Computed values

DFT (PBE) gives Sn3SiGe4 (R3) a density of states within about 0.4 eV of the Fermi energy of 0.359 states/eV per atom and a formation energy referenced to the R3 phases of Sn<sub>3</sub>Ge<sub>5</sub> and Sn<sub>3</sub>Si<sub>5</sub> of -5.380 meV atom⁻¹.
DFT (PBEsol) gives a neutral P antisite on the Sb site (P<sub>Sb</sub>) in trigonal ordered InP<sub>0.5</sub>Sb<sub>0.5</sub> (P3m1, #156) (36-atom supercell) a density of states within about 0.4 eV of the Fermi energy of 0.062 states/eV per atom.
r2SCAN meta-GGA predicts that S substituting for As in SrCu2As2 (P-3m1) (16.7% S) has a density of states within about 0.4 eV of the Fermi energy of 0.605 states/eV per atom.
r2SCAN meta-GGA predicts that Br at the Se position (Br<sub>Se</sub>) in a sheet of S1 Se1 Ti1 (25% Br-doped) has a density of states within about 0.4 eV of the Fermi energy of 0.400 states/eV per atom.
r2SCAN+rVV10 predicts that Ta4Pt4S11ClSe4 (P3m1) has a density of states within about 0.4 eV of the Fermi energy of 0.395 states/eV per atom.
r2SCAN meta-GGA gives As at the Si position (As<sub>Si</sub>) (next to 5 Si and 5 Ti) in monoclinic ordered TiGe<sub>0.5</sub>Si<sub>1.5</sub> (C2, #5) (16.7% As-doped) a density of states within about 0.4 eV of the Fermi energy of 0.301 states/eV per atom.
r2SCAN meta-GGA predicts that neutral interstitial H (H<sub>i</sub>) in hcp Ru (36-atom supercell) has a density of states within about 0.4 eV of the Fermi energy of 0.741 states/eV per atom.
LAK gives monoclinic C1 Si1 (Cm, #8) a density of states within about 0.4 eV of the Fermi energy of 0.103 states/eV per atom.
DFT-LDA gives P substituting for C in HfZrC2 (R-3m) (1 in 14) a density of states within about 0.4 eV of the Fermi energy of 0.164 states/eV per atom.
DFT (PBE) predicts that a neutral Zn antisite on the Hf site (Zn<sub>Hf</sub>) in cubic Ca1 Hf1 Ir1 Zn1 (F-43m, #216) (32-atom supercell) has a density of states within about 0.4 eV of the Fermi energy of 0.550 states/eV per atom.
DFT (PBEsol) predicts that monoclinic As1 Sb3 Ta5 (Cm, #8) has a density of states within about 0.4 eV of the Fermi energy of 0.379 states/eV per atom and a formation energy referenced to the I4/m phases of Ta<sub>5</sub>As<sub>4</sub> and Ta<sub>5</sub>Sb<sub>4</sub> of 2.267 meV atom⁻¹.
SCAN gives Ga at the Al position (Ga<sub>Al</sub>) in V<sub>2</sub>AlC MAX phase (site fraction 1/8) a density of states within about 0.4 eV of the Fermi energy of 0.531 states/eV per atom.
DFT (PBE) gives a neutral vacancy on the Ta sublattice (V<sub>Ta</sub>) in B2 TaW (32-atom supercell) a density of states within about 0.4 eV of the Fermi energy of 0.769 states/eV per atom.
r2SCAN+D3(BJ) predicts that tetragonal Ag1 Al3 La1 (I4mm, #107) has a density of states within about 0.4 eV of the Fermi energy of 0.277 states/eV per atom.
DFT (PBEsol) predicts that CrMoN2 (P-3m1) (remark: doubtful) has a density of states within about 0.4 eV of the Fermi energy of 0.681 states/eV per atom.
r2SCAN meta-GGA predicts that a neutral Eu vacancy in EuO (Fm-3m) (32-atom cell) (remark: doubtful) has a density of states within about 0.4 eV of the Fermi energy of 0.698 states/eV per atom and an electron spin polarization in an energy window around E<sub>F</sub> of 93.77 %.
DFT (PBE) predicts that FeNi2O4 (Fd-3m) (remark: doubtful) has a density of states within about 0.4 eV of the Fermi energy of 0.814 states/eV per atom.
DFT (PBE) gives orthorhombic N3 Sc1 Ti2 (Immm, #71) a density of states within about 0.4 eV of the Fermi energy of 0.358 states/eV per atom, a direction-averaged Drude plasma frequency of 5.976 eV, a ρ<sub>0λ</sub> averaged over transport directions of 8.867 10⁻¹⁶ Ω m² and a formation energy referenced to the Fm-3m phases of TiN and ScN of 12.31 meV atom⁻¹.
AM05 predicts that N at the C position (N<sub>C</sub>) (site 5 of 5) in trigonal C5 Mo1 Si4 (P3m1, #156) (20% N-doped) has a density of states within about 0.4 eV of the Fermi energy of 0.311 states/eV per atom.
SCAN predicts that a neutral vacancy on the O sublattice (V<sub>O</sub>) (site 4 of 4) in tetragonal Ba3 Hf1 Nb2 O9 (P4/mmm, #123) (30-atom supercell) has a density of states within about 0.4 eV of the Fermi energy of 0.320 states/eV per atom.
DFT (PBE) gives trigonal C3 Si2 W1 (P3m1, #156) a density of states within about 0.4 eV of the Fermi energy of 0.299 states/eV per atom.
DFT (PBEsol) predicts that SrAu5 (P6/mmm) has a density of states within about 0.4 eV of the Fermi energy of 0.344 states/eV per atom.
DFT (PBE) predicts that orthorhombic Pd4 Pt1 Sr1 (Cmmm, #65) has a density of states within about 0.4 eV of the Fermi energy of 0.845 states/eV per atom and a formation energy referenced to the P6/mmm phases of SrPt<sub>5</sub> and SrPd<sub>5</sub> of -16.26 meV atom⁻¹.
DFT (PBE) predicts that an isolated sheet of Nb1 S1 Se1 (remark: doubtful) has a density of states within about 0.4 eV of the Fermi energy of 0.686 states/eV per atom.
optB86b-vdW predicts that orthorhombic Ag1 Co2 Cu1 (Pmm2, #25) has a density of states within about 0.4 eV of the Fermi energy of 1.056 states/eV per atom, an electron spin polarization in an energy window around E<sub>F</sub> of -68.69 % and a largest local magnetic moment (spin contribution) of 1.613 μB.
DFT (PBEsol) predicts that CuZnS2 (P-4m2) has a density of states within about 0.4 eV of the Fermi energy of 0.585 states/eV per atom.
DFT (PBE) predicts that tetragonal Ag1 In4 Ni1 (I422, #97) has a density of states within about 0.4 eV of the Fermi energy of 0.492 states/eV per atom.
revPBE predicts that a neutral C-on-N antisite in Nb2CN (P-3m1) (36-atom cell) has a density of states within about 0.4 eV of the Fermi energy of 0.413 states/eV per atom.
WC predicts that Mn at the Ni position (Mn<sub>Ni</sub>) (next to 3 Ag, 1 Cu, 6 Ni and 4 Sn) in rhombohedral Ag1 Cu1 Ni4 Sn2 (R-3m, #166) (25% Mn-doped) has a density of states within about 0.4 eV of the Fermi energy of 0.642 states/eV per atom, an electron spin polarization in an energy window around E<sub>F</sub> of -21.78 %, a net μ<sub>spin</sub> per cell of 3.738 μB and a largest local magnetic moment (spin contribution) of 3.457 μB.
DFT (PBEsol) predicts that rhombohedral Co1 Cu4 Ni1 (R-3m, #166) has a density of states within about 0.4 eV of the Fermi energy of 1.040 states/eV per atom, an electron spin polarization in an energy window around E<sub>F</sub> of -46.16 % and a largest local magnetic moment (spin contribution) of 1.418 μB.
AM05 gives Zn substituting for Au in Cd2AuAg (Fm-3m) (25% Zn) a density of states within about 0.4 eV of the Fermi energy of 0.243 states/eV per atom.
PW91+SOC gives tetragonal ordered Ba<sub>0.5</sub>Sr<sub>0.5</sub>TaO<sub>3</sub> (P4/mmm, #123) a density of states within about 0.4 eV of the Fermi energy of 0.241 states/eV per atom.